Compound  Space group  Functional  Remark  Result
rhombohedral Al1 Si1 Te1  R3̄m, #166  r²SCAN and r²SCAN+rVV10  -  static dielectric constant 9.4
monoclinic SrTeO₃·H₂O  P2₁/c, #14  r²SCAN+rVV10  -  mean phonon frequency (Sr) 138 cm-1; mean phonon frequency (H) 1675 cm-1; mean phonon frequency (Te) 183 cm-1; mean phonon frequency (O) 391 cm-1
triclinic Hf1 O12 Sr4 Zr3  P1̄, #2  r2SCAN  -  highest polar longitudinal frequency 708 cm-1
half-Heusler ErNiSb  F4̄3m, #216  r²SCAN + spin-orbit coupling  The undoped crystal's own electrons and holes change the coefficient by 10 μV/K or more up to 10¹⁹ per cm³ at 600 K and up to 10²⁰ at 900 K, and the second set's often at heavier doping and lower temperature too. Those values hang on the gap, and on giving electrons and holes the same relaxation time. In the DFT code and without spin-orbit coupling, HSE06 gives these bands a gap of 0.42 eV  undoped conductivity over relaxation time (300 K) 0.0038 ×10¹⁸ per Ω m s; undoped conductivity over relaxation time (600 K) 0.39 ×10¹⁸ per Ω m s; undoped conductivity over relaxation time (900 K) 2.3 ×10¹⁸ per Ω m s